Calculations on double perovskite AlO₆Sr₂Ta [Fm-3m, #225] ((110) biaxial strain, ε∥ = +3%, ε⊥ = 0) with r²SCAN (remark: without LO-TO splitting) yield an ω_max(Γ) of 803 cm^-1.

With PBEsol, we obtain for tetragonal In₂PbSn [I-4m2, #119] (remark: without LO-TO splitting) an ω_max(Γ) of 105 cm^-1.

Calculations on tetragonal AgW₄ [I4/mmm, #139] with MACE-MPA-0 (machine-learned potential) (remark: without LO-TO splitting) yield an ω_max(Γ) of 159 cm^-1.

With r²SCAN, we obtain for rhombohedral CaGa₂O₇P₂ [R32, #155] (remark: without LO-TO splitting) an ω_max(Γ) of 1018 cm^-1.

With r²SCAN, we obtain for rhombohedral B₃Cr [R-3m, #166] (remark: without LO-TO splitting) an ω_max(Γ) of 1009 cm^-1.

Calculations on cubic NbNi₃ [Pm-3n, #223] with PBEsol (remark: without LO-TO splitting) yield an ω_max(Γ) of 373 cm^-1.

With HISS+SOC, we obtain for monoclinic ordered CsK₀.₅Rb₀.₅AuP [Pm, #6] (external pressure of 8 GPa) (remark: without LO-TO splitting) an ω_max(Γ) of 371 cm^-1.

With WC, we obtain for cubic Au₂LiSi [Fm-3m, #225] (remark: without LO-TO splitting) an ω_max(Γ) of 377 cm^-1.

With GFN1-xTB (tight binding), we obtain for B2NP [P-4m2] (+1.5% biaxial strain in the (110) plane) (remark: without LO-TO splitting) an ω_max(Γ) of 925 cm^-1.

With r²SCAN, we obtain for rhombohedral As₂GaSb [R-3m, #166] (in the unit cell of GaAlAs₂) (remark: without LO-TO splitting) an ω_max(Γ) of 214 cm^-1.

With CHGNet 0.3.0 (machine-learned potential), we obtain for cubic Ru₃W [Pm-3m, #221] (remark: without LO-TO splitting) an ω_max(Γ) of 96 cm^-1.

With PET-OMat-S (machine-learned potential), we obtain for rhombohedral ordered SnS₀.₃₇₅Se₀.₁₂₅Te₀.₅ [R-3m, #166] (remark: without LO-TO splitting) an ω_max(Γ) of 145 cm^-1.